Simulation summary

| compound | space group | case | theory | remark | electron affinity (EA) [eV] |
|---|---|---|---|---|---|
| In2AlP3 (110) | Cmc2_1, no. 36 | 11.9 Å film | DFT-LDA | - | 4.10 |
| LiIO3 | P63 | (10-10) surface, 18.7 Å film | vdW-DF-C09 | - | 3.01 |
| CaCO3 (001) | P-1, no. 2 | 6.2 Å film | DFT-LDA | - | 1.35 |
| BaAl2S4 (100) | P4/nbm, no. 125 | 3.8 Å film | HSE06 hybrid DFT | - | 2.54 |
| CsBr2 (100) | I4/mmm, no. 139 | 12.2 Å film | HLE17 | - | 5.03 |
| MoTlOCl4 | - | N_O center in a sheet, 1 in 4 | DFT (PBEsol) | - | 5.89 |
| Rb2ZrBr6 (111) | Fm-3m, no. 225 | 12.3 Å film | r2SCAN+rVV10 | - | 3.45 |
| Mg2Cd2HgTe5 | Imm2 | (100) surface, 6.9 Å film | WC | - | 3.69 |
| KCdAs (100) | P4/nmm, no. 129 | 6.8 Å film | optB88-vdW | - | 3.12 |
| MnCoO4 | C2/m | sheet, 1 layer | HSE06+D3(BJ) | doubtful: this k-mesh is coarse for a metal | 6.79 |
| ScGaO3 (10-10) | P6_3/mmc, no. 194 | 8.6 Å film | DFT (PBEsol) | - | 3.83 |
| W2S3Te | C2/m, no. 12 | two-dimensional crystal, 1 layer | HSE12s | doubtful | 4.25 |
| Mg2ZnN2 (100) | C2/m, no. 12 | 9.3 Å film | BEEF-vdW | - | 3.75 |
| chalcopyrite InGaSb2 (110) | - | 8.9 Å film | r2SCAN meta-GGA | - | 3.89 |
| SnGe5 (010) | P2_1/m, no. 11 | 8.2 Å film, hydrogen-capped | HSE06 hybrid DFT | - | 3.26 |
| LiAuH2 | R-3m | (10-10) surface, 9.1 Å film | HSE06 hybrid DFT | - | 3.80 |
| Mo3S5Te | Cm, no. 8 | two-dimensional crystal, 2 layers | HISS | doubtful | 3.63 |
| La2Hf2O5Se2 (101) | I4/mmm, no. 139 | 8.0 Å film | DFT (PBEsol) | - | 2.32 |
| MgCoAs (010) | Pnma, no. 62 | 3.9 Å film | HISS | doubtful | 3.47 |
| BaCoTaO5 (010) | C2/c, no. 15 | 9.5 Å film | vdW-DF-C09 | - | 4.39 |
| Sb6S4Te5 | C2/m | sheet, 1 layer | r2SCAN meta-GGA | - | 4.59 |
| NaLiTe (100) | P4/nmm, no. 129 | 11.2 Å film | r2SCAN meta-GGA | - | 2.39 |
| YLuO3 (0001) | R-3, no. 148 | 9.9 Å film | GAM | - | 1.21 |
| SiTe | Cmc2_1, no. 36 | two-dimensional crystal, 1 layer | SCAN+rVV10 | - | 3.86 |
| Li9BiSb2 (001) | Immm, no. 71 | 6.9 Å film | HISS+SOC | - | 3.31 |
| Pb3SSe2 (010) | P2_1/m, no. 11 | 6.4 Å film | HSE06 hybrid DFT | - | 3.71 |
| KCO2H | Cmcm | (010) surface, 10.2 Å film | r2SCAN+D3(BJ) | - | 2.23 |
| Tl2Cu2SnSe4 (110) | Fmm2, no. 42 | 16.0 Å film | DFT (PBEsol) | - | 4.64 |
| Mg6S5Se | C2/m | (010) surface, 11.1 Å film | HSE12s | - | 3.02 |
| PdF4 | - | slab cut parallel to the (100) plane, about 12 Å thick, with Cl for the outermost F | HISS | doubtful: this k-mesh is coarse for a metal | 8.15 |
| NiS6F2 | C2/m, no. 12 | two-dimensional crystal, 2 layers | rVV10 | not the ground state | 5.24 |
| Ba3Se2Po | P-3m1 | (10-10) surface, 12.3 Å film | HSE06 hybrid DFT | - | 2.48 |